We ran GGA-PBE on Sr2NiMoO6 [I4/m] and found that its calculated least direct gap is 1.41 eV.

When triclinic (ClOF$_{3}$)$_{2}$(Cl$_{2}$) [P-1] is calculated with HSE06 hybrid DFT, the calculated least direct gap is 3.37 eV.

When orthorhombic KAlICl$_{3}$ [P2$_{1}$2$_{1}$2$_{1}$] is calculated with r2SCAN meta-GGA, the calculated least direct gap is 4.97 eV.

We ran HSE06 hybrid DFT on CaAl2Si2-type BaMg$_{2}$As$_{2}$ [P-3m1] and found that its calculated least direct gap is 2.18 eV and its density is 4.13 g/cm³.